Relaxed structures from a DFT study of Cr on Mo's site at the 1/2⟨111⟩ 71° mixed dislocation in Mo (Im-3m)

They can include metastable forms and reference structures, such as a clean host or a free molecule. Learned potentials proposed many of the starting structures, and made any amorphous part.

The defect in the dipole's cell (CrMo608), relaxed in PBEsol with the first 417 atoms held:
609
Lattice="37.2058 0 -0.4518 1.2365 31.0146 0.4354 0 0 8.1315" pbc="T T T"
Mo 36.503 13.11 -0.17
Mo 25.064 1.937 -0.149
Mo 32.927 1.933 -0.083
Mo 28.993 4.07 -0.117
Mo 36.82 4.25 -0.085
Mo 21.181 4.267 -0.144
Mo 25.13 6.333 -0.12
Mo 32.86 6.316 -0.112
Mo 17.371 6.608 -0.111
Mo 28.992 8.49 -0.117
Mo 36.648 8.634 -0.127
Mo 21.357 8.67 -0.1
Mo 32.789 10.741 -0.128
Mo 25.204 10.775 -0.101
Mo 21.506 13.174 -0.055
Mo 13.905 9.036 0.001
Mo 17.725 11.089 -0.047
Mo 14.124 13.567 0.037
Mo 17.855 15.637 0.018
Mo 10.41 11.468 0.111
Mo 10.399 15.875 0.106
Mo 6.924 9.01 0.228
Mo 6.688 13.537 0.182
Mo 2.95 15.581 0.2
Mo 22.271 30.952 0.219
Mo 3.434 6.584 0.337
Mo 3.089 11.046 0.273
Mo 3.693 2.279 0.429
Mo 7.634 4.643 0.438
Mo 38.205 30.953 0.424
Mo 7.77 0.3 0.521
Mo 15.705 0.194 0.643
Mo 11.747 2.535 0.604
Mo 19.779 2.158 0.719
Mo 15.888 4.507 0.737
Mo 11.963 6.821 0.708
Mo 27.685 1.873 0.775
Mo 35.569 2.031 0.842
Mo 31.592 4.093 0.797
Mo 23.794 4.17 0.767
Mo 27.705 6.286 0.785
Mo 35.445 6.386 0.794
Mo 19.969 6.503 0.786
Mo 31.546 8.502 0.784
Mo 23.896 8.584 0.795
Mo 16.336 8.886 0.841
Mo 27.727 10.72 0.792
Mo 35.31 10.815 0.764
Mo 20.198 10.967 0.831
Mo 16.582 13.432 0.902
Mo 5.072 28.987 0.946
Mo 9.275 9.206 1.041
Mo 12.848 11.391 0.952
Mo 9.16 13.642 1.036
Mo 12.898 15.846 0.98
Mo 16.654 17.957 0.961
Mo 9.136 18.08 1.014
Mo 5.331 20.204 1.024
Mo 12.914 20.298 0.997
Mo 16.745 22.435 0.993
Mo 9.094 22.517 1.004
Mo 5.196 24.632 0.994
Mo 12.935 24.733 1.003
Mo 16.847 26.849 1.021
Mo 9.049 26.926 0.991
Mo 12.955 29.146 1.013
Mo 5.542 11.198 1.137
Mo 5.418 15.718 1.07
Mo 20.862 28.861 1.069
Mo 6.079 6.699 1.244
Mo 1.978 8.735 1.219
Mo 1.771 13.242 1.159
Mo 2.253 4.361 1.279
Mo 2.436 0.066 1.365
Mo 6.379 2.417 1.367
Mo 10.411 0.344 1.469
Mo 10.405 4.759 1.465
Mo 18.37 0.067 1.57
Mo 22.428 2.039 1.639
Mo 14.434 2.425 1.569
Mo 30.302 1.872 1.702
Mo 26.396 4.1 1.68
Mo 34.199 4.157 1.712
Mo 18.549 4.379 1.656
Mo 30.28 6.28 1.691
Mo 22.553 6.41 1.687
Mo 14.726 6.717 1.691
Mo 26.442 8.519 1.693
Mo 34.1 8.553 1.686
Mo 18.83 8.77 1.719
Mo 30.258 10.707 1.687
Mo 22.694 10.862 1.719
Mo 15.277 11.234 1.798
Mo 19.039 13.299 1.776
Mo 11.562 9.219 1.891
Mo 11.65 13.653 1.893
Mo 7.902 15.827 1.942
Mo 15.384 15.757 1.855
Mo 11.649 18.09 1.903
Mo 15.437 20.244 1.889
Mo 7.852 20.278 1.916
Mo 3.993 22.384 1.915
Mo 11.648 22.529 1.905
Mo 7.78 24.703 1.9
Mo 15.511 24.686 1.909
Mo 3.821 26.769 1.873
Mo 11.648 26.949 1.905
Mo 7.714 29.086 1.871
Mo 15.577 29.082 1.937
Mo 7.973 11.368 1.982
Mo 4.231 13.387 2.03
Mo 4.138 17.908 1.959
Mo 0.83 6.478 2.149
Mo 4.482 8.855 2.097
Mo 0.609 10.919 2.105
Mo 1.02 2.149 2.216
Mo 4.919 4.491 2.198
Mo 8.834 6.815 2.218
Mo 35.532 30.827 2.206
Mo 5.109 0.192 2.293
Mo 9.07 2.532 2.331
Mo 13.05 0.301 2.416
Mo 17.114 2.289 2.507
Mo 13.177 4.653 2.495
Mo 36.503 13.11 2.54
Mo 25.064 1.937 2.562
Mo 32.927 1.933 2.628
Mo 28.993 4.07 2.593
Mo 36.82 4.25 2.625
Mo 21.181 4.267 2.567
Mo 25.13 6.333 2.59
Mo 32.86 6.316 2.599
Mo 17.371 6.608 2.6
Mo 28.992 8.49 2.594
Mo 36.648 8.634 2.584
Mo 21.357 8.67 2.61
Mo 32.789 10.741 2.583
Mo 25.204 10.775 2.61
Mo 13.905 9.036 2.712
Mo 17.725 11.089 2.663
Mo 21.506 13.174 2.656
Mo 14.124 13.567 2.748
Mo 17.855 15.637 2.729
Mo 2.414 28.87 2.735
Mo 10.41 11.467 2.822
Mo 10.399 15.875 2.816
Mo 6.629 18.014 2.839
Mo 14.158 18.044 2.789
Mo 2.826 20.1 2.846
Mo 17.947 20.157 2.78
Mo 10.383 20.311 2.812
Mo 6.541 22.465 2.813
Mo 14.199 22.5 2.805
Mo 2.604 24.541 2.802
Mo 18.088 24.609 2.811
Mo 10.36 24.739 2.807
Mo 6.441 26.862 2.786
Mo 14.244 26.919 2.819
Mo 10.339 29.147 2.796
Mo 6.924 9.01 2.939
Mo 6.688 13.537 2.893
Mo 2.95 15.581 2.911
Mo 18.212 28.98 2.86
Mo 22.271 30.952 2.93
Mo 3.434 6.584 3.047
Mo 3.089 11.046 2.983
Mo 3.693 2.279 3.139
Mo 7.634 4.643 3.148
Mo 38.205 30.953 3.135
Mo 7.77 0.3 3.232
Mo 11.747 2.535 3.315
Mo 15.705 0.194 3.353
Mo 19.779 2.158 3.43
Mo 15.888 4.507 3.448
Mo 11.963 6.821 3.419
Mo 27.685 1.873 3.485
Mo 31.592 4.093 3.508
Mo 23.794 4.17 3.477
Mo 27.705 6.286 3.495
Mo 35.445 6.386 3.505
Mo 19.969 6.503 3.497
Mo 31.546 8.502 3.495
Mo 23.896 8.584 3.505
Mo 27.727 10.72 3.502
Mo 35.31 10.815 3.475
Mo 20.198 10.967 3.542
Mo 35.569 2.031 3.553
Mo 16.336 8.886 3.552
Mo 16.582 13.432 3.612
Mo 12.848 11.391 3.662
Mo 9.16 13.642 3.746
Mo 12.898 15.846 3.691
Mo 16.654 17.957 3.672
Mo 9.136 18.08 3.725
Mo 5.331 20.204 3.735
Mo 12.914 20.298 3.707
Mo 16.745 22.435 3.704
Mo 9.094 22.517 3.714
Mo 5.196 24.632 3.704
Mo 12.935 24.733 3.714
Mo 16.847 26.849 3.732
Mo 9.049 26.926 3.701
Mo 5.072 28.987 3.657
Mo 12.955 29.146 3.724
Mo 9.274 9.205 3.752
Mo 5.542 11.198 3.848
Mo 5.418 15.718 3.78
Mo 20.862 28.861 3.78
Mo 1.978 8.735 3.929
Mo 1.771 13.242 3.869
Mo 2.253 4.361 3.99
Mo 6.079 6.699 3.954
Mo 2.436 0.066 4.075
Mo 6.379 2.417 4.078
Mo 10.411 0.344 4.179
Mo 10.405 4.759 4.176
Mo 18.37 0.067 4.28
Mo 22.428 2.039 4.349
Mo 14.434 2.425 4.279
Mo 30.302 1.872 4.413
Mo 26.396 4.1 4.39
Mo 34.199 4.157 4.423
Mo 18.549 4.379 4.367
Mo 30.28 6.28 4.402
Mo 22.553 6.41 4.398
Mo 14.726 6.717 4.402
Mo 26.442 8.519 4.404
Mo 34.1 8.553 4.396
Mo 18.83 8.77 4.429
Mo 30.258 10.707 4.397
Mo 22.694 10.862 4.429
Mo 15.277 11.234 4.509
Mo 19.039 13.299 4.487
Mo 11.562 9.219 4.602
Mo 11.65 13.653 4.603
Mo 15.384 15.757 4.565
Mo 11.649 18.09 4.613
Mo 15.437 20.244 4.6
Mo 7.852 20.278 4.627
Mo 3.993 22.384 4.626
Mo 11.648 22.529 4.616
Mo 7.78 24.703 4.61
Mo 15.511 24.686 4.619
Mo 3.821 26.769 4.584
Mo 11.648 26.949 4.616
Mo 7.714 29.086 4.581
Mo 15.577 29.082 4.647
Mo 7.973 11.368 4.693
Mo 4.231 13.387 4.741
Mo 7.902 15.827 4.653
Mo 4.138 17.908 4.669
Mo 4.482 8.855 4.808
Mo 0.609 10.919 4.816
Mo 1.02 2.149 4.926
Mo 4.919 4.491 4.909
Mo 0.83 6.478 4.86
Mo 8.834 6.815 4.928
Mo 35.532 30.827 4.917
Mo 5.109 0.192 5.004
Mo 9.07 2.532 5.041
Mo 13.05 0.301 5.126
Mo 17.114 2.289 5.218
Mo 13.177 4.653 5.205
Mo 25.064 1.937 5.272
Mo 32.927 1.933 5.338
Mo 28.993 4.07 5.304
Mo 36.82 4.25 5.336
Mo 21.181 4.267 5.277
Mo 25.13 6.333 5.301
Mo 32.86 6.316 5.309
Mo 17.371 6.608 5.31
Mo 28.992 8.49 5.304
Mo 36.648 8.634 5.294
Mo 21.357 8.67 5.321
Mo 32.788 10.741 5.293
Mo 25.204 10.775 5.32
Mo 36.503 13.11 5.251
Mo 13.905 9.036 5.422
Mo 17.725 11.089 5.374
Mo 21.506 13.174 5.366
Mo 17.855 15.637 5.439
Mo 2.414 28.87 5.445
Mo 10.41 11.467 5.532
Mo 14.124 13.567 5.459
Mo 10.399 15.875 5.527
Mo 14.158 18.044 5.5
Mo 17.947 20.157 5.49
Mo 10.383 20.311 5.522
Mo 6.541 22.465 5.524
Mo 14.199 22.5 5.516
Mo 2.604 24.541 5.512
Mo 18.088 24.609 5.522
Mo 10.36 24.739 5.518
Mo 6.441 26.862 5.497
Mo 14.244 26.919 5.529
Mo 10.339 29.147 5.507
Mo 6.924 9.01 5.649
Mo 6.688 13.537 5.603
Mo 2.95 15.581 5.621
Mo 6.629 18.014 5.55
Mo 2.826 20.1 5.556
Mo 18.212 28.98 5.57
Mo 22.271 30.952 5.64
Mo 3.089 11.046 5.694
Mo 3.693 2.279 5.85
Mo 3.434 6.584 5.758
Mo 38.205 30.953 5.845
Mo 7.77 0.3 5.942
Mo 7.634 4.642 5.859
Mo 11.747 2.535 6.025
Mo 15.705 0.194 6.064
Mo 19.779 2.158 6.14
Mo 11.963 6.821 6.129
Mo 27.685 1.873 6.196
Mo 31.592 4.093 6.218
Mo 23.794 4.17 6.188
Mo 15.888 4.507 6.158
Mo 27.705 6.286 6.206
Mo 35.445 6.386 6.215
Mo 19.969 6.503 6.207
Mo 31.546 8.502 6.205
Mo 23.896 8.584 6.216
Mo 27.727 10.72 6.213
Mo 35.31 10.815 6.185
Mo 35.569 2.031 6.263
Mo 16.336 8.886 6.262
Mo 20.198 10.967 6.252
Mo 16.582 13.432 6.323
Mo 12.848 11.39 6.373
Mo 12.898 15.846 6.401
Mo 16.654 17.957 6.382
Mo 9.136 18.08 6.435
Mo 5.331 20.204 6.445
Mo 12.914 20.298 6.418
Mo 16.745 22.435 6.415
Mo 9.094 22.517 6.425
Mo 5.196 24.632 6.415
Mo 12.935 24.733 6.424
Mo 16.847 26.849 6.442
Mo 9.049 26.926 6.412
Mo 5.072 28.987 6.367
Mo 12.955 29.146 6.434
Mo 9.274 9.206 6.463
Mo 9.16 13.642 6.457
Mo 5.418 15.718 6.491
Mo 20.862 28.861 6.49
Mo 1.978 8.735 6.64
Mo 5.542 11.198 6.558
Mo 1.771 13.242 6.58
Mo 2.253 4.361 6.7
Mo 6.079 6.699 6.665
Mo 2.436 0.066 6.786
Mo 6.379 2.417 6.789
Mo 10.411 0.344 6.89
Mo 10.405 4.758 6.887
Mo 18.37 0.067 6.991
Mo 14.434 2.425 6.99
Mo 30.302 1.872 7.124
Mo 22.428 2.039 7.06
Mo 26.396 4.1 7.101
Mo 34.199 4.157 7.134
Mo 18.549 4.379 7.078
Mo 30.28 6.28 7.113
Mo 22.553 6.41 7.109
Mo 14.726 6.717 7.113
Mo 26.442 8.519 7.115
Mo 34.1 8.553 7.107
Mo 18.83 8.77 7.14
Mo 30.258 10.707 7.108
Mo 22.694 10.862 7.14
Mo 15.277 11.234 7.22
Mo 19.039 13.299 7.198
Mo 11.562 9.219 7.313
Mo 11.65 13.653 7.314
Mo 15.384 15.757 7.276
Mo 11.649 18.09 7.324
Mo 15.437 20.244 7.311
Mo 7.852 20.278 7.338
Mo 3.993 22.384 7.337
Mo 11.648 22.529 7.327
Mo 7.78 24.703 7.321
Mo 15.511 24.686 7.33
Mo 3.821 26.769 7.295
Mo 11.648 26.949 7.327
Mo 7.714 29.086 7.292
Mo 7.973 11.368 7.404
Mo 7.902 15.827 7.364
Mo 4.138 17.908 7.38
Mo 15.577 29.082 7.358
Mo 4.482 8.855 7.519
Mo 0.609 10.919 7.527
Mo 4.231 13.387 7.452
Mo 1.02 2.149 7.637
Mo 4.919 4.491 7.62
Mo 0.83 6.478 7.571
Mo 8.834 6.815 7.639
Mo 35.532 30.827 7.627
Mo 5.109 0.192 7.715
Mo 13.05 0.301 7.837
Mo 9.07 2.532 7.752
Mo 17.114 2.289 7.929
Mo 13.177 4.653 7.916
Mo 14.158 18.044 8.211
Mo 17.947 20.157 8.201
Mo 10.383 20.311 8.233
Mo 6.541 22.465 8.235
Mo 14.199 22.5 8.227
Mo 2.604 24.541 8.223
Mo 18.088 24.609 8.233
Mo 10.36 24.739 8.229
Mo 6.441 26.862 8.208
Mo 14.244 26.919 8.24
Mo 2.414 28.87 8.156
Mo 10.339 29.147 8.218
Mo 6.629 18.014 8.261
Mo 2.826 20.1 8.267
Mo 18.212 28.98 8.281
Mo 32.737 15.199 -0.155
Mo 28.992 12.929 -0.114
Mo 25.256 15.261 -0.067
Mo 21.603 17.722 0.012
Mo 25.368 19.788 -0.01
Mo 21.818 22.251 0.069
Mo 25.938 24.294 0.1
Mo 22.099 26.638 0.132
Mo 26.218 28.581 0.224
Mo 30.246 26.247 0.327
Mo 30.23 30.672 0.321
Mo 34.264 28.605 0.423
Mo 34.565 24.32 0.548
Mo 35.082 19.834 0.648
Mo 35.219 15.308 0.717
Mo 31.477 17.384 0.748
Mo 31.25 21.865 0.712
Mo 31.505 12.941 0.774
Mo 23.987 13.062 0.827
Mo 27.743 15.171 0.808
Mo 27.796 19.638 0.828
Mo 20.321 15.51 0.894
Mo 24.059 17.587 0.886
Mo 24.315 22.132 0.945
Mo 20.445 20.054 0.958
Mo 1.451 22.283 1.022
Mo 28.73 24.105 1.038
Mo 20.677 24.515 1.002
Mo 1.183 26.657 0.961
Mo 1.661 17.779 1.082
Mo 24.765 26.505 1.053
Mo 24.939 30.821 1.148
Mo 28.899 28.471 1.188
Mo 32.87 30.718 1.268
Mo 33.014 26.382 1.356
Mo 36.95 28.741 1.36
Mo 37.542 19.979 1.514
Mo 33.66 22.025 1.544
Mo 37.206 24.434 1.452
Mo 37.689 15.441 1.587
Mo 33.946 17.494 1.603
Mo 26.483 12.974 1.71
Mo 34.011 13.007 1.659
Mo 30.241 15.147 1.681
Mo 26.516 17.45 1.75
Mo 30.221 19.558 1.669
Mo 22.785 15.382 1.77
Mo 19.136 17.846 1.843
Mo 22.918 19.93 1.834
Mo 26.746 21.971 1.774
Mo 19.287 22.349 1.888
Mo 23.28 24.41 1.899
Mo 19.463 26.751 1.932
Mo 27.487 26.339 2.008
Mo 23.533 28.726 1.993
Mo 27.593 30.712 2.085
Mo 31.572 28.485 2.171
Mo 31.814 24.204 2.292
Mo 35.725 26.53 2.302
Mo 36.138 22.168 2.396
Mo 36.404 17.639 2.467
Mo 32.648 19.674 2.505
Mo 28.992 12.929 2.596
Mo 32.738 15.199 2.555
Mo 25.257 15.262 2.643
Mo 28.99 17.368 2.604
Mo 29.062 21.782 2.585
Mo 21.603 17.722 2.723
Mo 25.364 19.781 2.7
Mo 21.816 22.25 2.781
Mo 25.933 24.292 2.809
Mo 22.099 26.638 2.843
Mo 26.218 28.58 2.934
Mo 30.24 26.248 3.034
Mo 30.229 30.672 3.031
Mo 34.264 28.604 3.133
Mo 34.564 24.32 3.255
Mo 35.22 15.306 3.428
Mo 35.083 19.833 3.357
Mo 31.505 12.942 3.485
Mo 23.987 13.062 3.538
Mo 27.742 15.171 3.519
Mo 31.478 17.384 3.46
Mo 27.787 19.622 3.547
Mo 31.336 21.825 3.462
Mo 20.321 15.51 3.605
Mo 24.059 17.587 3.598
Mo 20.445 20.054 3.669
Mo 24.313 22.131 3.656
Mo 1.451 22.284 3.732
Mo 20.676 24.515 3.712
Mo 1.183 26.657 3.672
Mo 1.661 17.779 3.792
Mo 28.702 24.172 3.8
Mo 24.767 26.503 3.764
Mo 28.899 28.474 3.898
Mo 24.94 30.82 3.858
Mo 32.871 30.719 3.979
Mo 33.013 26.378 4.063
Mo 36.95 28.741 4.071
Mo 37.543 19.978 4.224
Mo 37.207 24.434 4.161
Mo 37.689 15.441 4.298
Mo 33.946 17.495 4.313
Mo 33.692 22.019 4.267
Mo 26.483 12.975 4.42
Mo 34.011 13.007 4.369
Mo 30.241 15.147 4.391
Mo 30.221 19.557 4.386
Mo 22.786 15.382 4.48
Mo 26.516 17.448 4.46
Mo 22.919 19.932 4.547
Mo 26.737 21.973 4.496
Mo 19.136 17.846 4.554
Mo 19.287 22.35 4.599
Mo 23.281 24.409 4.611
Mo 19.463 26.751 4.642
Mo 27.488 26.34 4.726
Mo 23.534 28.726 4.703
Mo 27.593 30.712 4.795
Mo 31.572 28.485 4.88
Mo 31.82 24.202 5.001
Mo 35.726 26.53 5.011
Mo 36.147 22.167 5.109
Mo 36.403 17.639 5.178
Mo 32.652 19.665 5.225
Mo 28.992 12.928 5.307
Mo 32.738 15.2 5.266
Mo 28.991 17.366 5.316
Mo 29.057 21.775 5.346
Mo 25.256 15.261 5.354
Mo 21.603 17.722 5.433
Mo 25.365 19.787 5.415
Mo 21.82 22.25 5.492
Mo 25.934 24.292 5.523
Mo 22.099 26.638 5.554
Mo 26.218 28.581 5.644
Mo 30.246 26.253 5.75
Mo 30.229 30.672 5.742
Mo 34.263 28.604 5.843
Mo 34.568 24.323 5.966
Mo 35.22 15.306 6.138
Mo 35.085 19.83 6.07
Mo 31.505 12.941 6.195
Mo 23.987 13.062 6.248
Mo 27.743 15.172 6.229
Mo 31.476 17.384 6.171
Mo 31.319 21.835 6.189
Mo 20.32 15.51 6.315
Mo 24.059 17.587 6.308
Mo 27.786 19.62 6.262
Mo 20.446 20.054 6.379
Mo 24.329 22.134 6.374
Mo 1.452 22.283 6.443
Mo 20.677 24.515 6.422
Mo 1.183 26.657 6.382
Mo 1.661 17.779 6.502
Mo 28.734 24.137 6.534
Mo 24.767 26.504 6.475
Mo 28.899 28.474 6.61
Mo 24.94 30.82 6.568
Mo 32.871 30.719 6.689
Mo 33.019 26.383 6.773
Mo 36.95 28.741 6.781
Mo 37.544 19.977 6.935
Mo 37.207 24.434 6.873
Mo 37.689 15.441 7.008
Mo 33.945 17.494 7.025
Mo 33.687 22.02 6.977
Mo 26.483 12.975 7.131
Mo 34.011 13.008 7.08
Mo 30.242 15.146 7.102
Mo 30.213 19.57 7.103
Mo 22.785 15.383 7.191
Mo 26.516 17.449 7.173
Mo 26.801 21.992 7.236
Mo 19.136 17.846 7.264
Mo 22.919 19.933 7.257
Mo 19.287 22.349 7.309
Mo 23.281 24.409 7.321
Mo 27.491 26.339 7.435
Mo 19.462 26.751 7.353
Mo 23.533 28.726 7.414
Mo 27.593 30.712 7.506
Mo 31.572 28.485 7.592
Mo 31.842 24.216 7.709
Mo 35.726 26.53 7.723
Mo 36.143 22.167 7.822
Mo 36.404 17.64 7.888
Mo 32.647 19.672 7.934
Mo 28.989 17.366 8.026
Cr 29.043 21.688 8.034
